DFT (r2SCAN) predicts that AgCu2AsTe4 (space group I-42m) (+0.8% biaxial strain in the (001) plane) (remark: without LO-TO splitting) has a top zone-centre optical mode of 195 1/cm.
PBEsol+D3(BJ) gives monoclinic AsSBr (space group P21/m, monoclinic) (remark: without LO-TO splitting) a top zone-centre optical mode of 333 1/cm.
hybrid DFT (HSE06) gives tetragonal BeAg2TiSe4 (space group I-4, tetragonal) (under 3 GPa) (remark: without LO-TO splitting) a top zone-centre optical mode of 484 1/cm.
r2SCAN+D3(BJ) gives rhombohedral Cu2SnCl6 (space group R3, rhombohedral) (remark: without LO-TO splitting) a top zone-centre optical mode of 296 1/cm.
PBEsol+U gives hexagonal CaMoN2 (space group P63/mmc, hexagonal) (remark: without LO-TO splitting) a top zone-centre optical mode of 753 1/cm.
PET-MAD-S 1.6 (machine-learned potential) predicts that MoSi2-type Ti2Pd (biaxially strained by +1.5% in the (110) plane, cell otherwise fixed) (remark: without LO-TO splitting) has a top zone-centre optical mode of 302 1/cm.
DFT (r2SCAN) gives wolframite-type ScTaO4 (+1.5% isotropic strain within the (010) plane) (remark: without LO-TO splitting) a top zone-centre optical mode of 815 1/cm.
PET-OMat-S (machine-learned potential) gives Zn3SnS4 (space group I-42m) (remark: without LO-TO splitting) a top zone-centre optical mode of 290 1/cm.
DFT (r2SCAN) gives TiN (-1% isotropic strain within the (111) plane) (remark: without LO-TO splitting) a top zone-centre optical mode of 539 1/cm.
DFT (PBEsol) predicts that trigonal Na2SnF6 (space group P-31m, trigonal) (remark: without LO-TO splitting) has a top zone-centre optical mode of 550 1/cm.
PET-OMat-S (machine-learned potential) gives epsilon-Fe (biaxially strained by +1.5% in the (11-20) plane, cell otherwise fixed) (remark: without LO-TO splitting) a top zone-centre optical mode of 239 1/cm.
DFT (PBEsol) predicts that tetragonal Cu3In3SiSe8 (space group P-4, tetragonal) (remark: without LO-TO splitting) has a top zone-centre optical mode of 409 1/cm.
HSE06+D3(BJ) gives monoclinic SO3 (space group P21/c, monoclinic) (remark: without LO-TO splitting) a top zone-centre optical mode of 1563 1/cm.
DFT (PBEsol) predicts that tetragonal Ba2Mn3As2O2 (space group I-4m2, tetragonal) (remark: without LO-TO splitting) has a top zone-centre optical mode of 410 1/cm.
PET-MAD-S 1.6 (machine-learned potential) predicts that hexagonal LiBa2AgSb2 (space group P-6m2, hexagonal) (remark: without LO-TO splitting) has a top zone-centre optical mode of 327 1/cm.
DFT (r2SCAN) gives cubic Ba2RhNbO6 (space group Fm-3m, cubic) (remark: without LO-TO splitting) a top zone-centre optical mode of 774 1/cm.